DFT results

ZnCl2 (space group P3121) / r²SCAN+rVV10 / largest squared coupling factor of the longitudinal thickness mode 1.3 % / maximum longitudinal piezoelectric coefficient d_33 14.6 pC/N / e_33,max 0.12 C/m2 / maximum piezoelectric voltage constant g_33 265.8 mV m/N / hydrostatic piezoelectric strain constant 0.0 pC/N / maximum shear-mode piezoelectric charge coefficient 32.8 pC/N
MgN3SrTa (space group Cc) / r2SCAN / largest squared coupling factor of the longitudinal thickness mode 2.0 % / maximum longitudinal piezoelectric coefficient d_33 7.3 pC/N / e_33,max 0.60 C/m2 / largest thin-film transverse piezoelectric coefficient e31,f 0.71 C/m2 / maximum piezoelectric voltage constant g_33 65.6 mV m/N / max. harvester FoM e31,f²/ε 4.8 GPa
I2KNaO6 (space group Pc) / r2SCAN / largest squared coupling factor of the longitudinal thickness mode 44.9 % / maximum longitudinal piezoelectric coefficient d_33 70.8 pC/N / e_33,max 1.30 C/m2 / largest thin-film transverse piezoelectric coefficient e31,f 0.75 C/m2 / maximum piezoelectric voltage constant g_33 453.0 mV m/N / hydrostatic piezoelectric strain constant 40.1 pC/N
LiAlSiS4 (space group I-4) / r2SCAN / largest squared coupling factor of the longitudinal thickness mode 0.7 % / maximum longitudinal piezoelectric coefficient d_33 3.9 pC/N / e_33,max 0.18 C/m2 / maximum piezoelectric voltage constant g_33 65.0 mV m/N / hydrostatic piezoelectric strain constant 0.0 pC/N / maximum shear-mode piezoelectric charge coefficient 14.1 pC/N